DFT results

## Ruddlesden-Popper Sr3Hf2O7 (#36)
r2SCAN meta-GGA results
D_calc: 6.95 g cm⁻³
energy relative to competing phases: 6 meV atom⁻¹
atomisation energy per atom: 6.70 eV per atom

## Pu2Ni2In (P4/mbm), (201) surface
RPBE results
DFT-RPBE adsorption energy E_ads of O: -1.638 eV
energy of adsorption of OOH (GGA-RPBE): 2.40 eV
RPBE adsorption energy of O relative to that of OOH: -4.04 eV

## Ba2Pd17 (#166)
r2SCAN meta-GGA results
net magnetic moment μ: 0.00 Bohr magnetons per atom

## In2TeS5 (P1)
r2SCAN meta-GGA results
incompressibility: 18 GPa

## ZrOTe (#129)
r2SCAN meta-GGA results
D_calc: 6.28 g cm⁻³
energy relative to competing phases: 35 meV atom⁻¹
atomisation energy per atom: 5.96 eV per atom

## Hf8N5 (P-4m2), (201) surface
r2SCAN meta-GGA results
remark: on the first side of (201), next to Hf
r2SCAN activation energy for dissociation of adsorbed H2O: 0.20 eV
ETS(H2O dissociation, r²SCAN): -1.245 eV
EFS(H2O dissociation, adjacent fragments, r²SCAN): -4.03 eV

## scandium aluminate perovskite (#62), neutral O vacancy (V_O), under oxygen-rich conditions
r2SCAN meta-GGA results
defect formation enthalpy ΔHf: 6.90 eV

## Nd2Pd5Ge2 (#123)
r2SCAN meta-GGA results
incompressibility: 121 GPa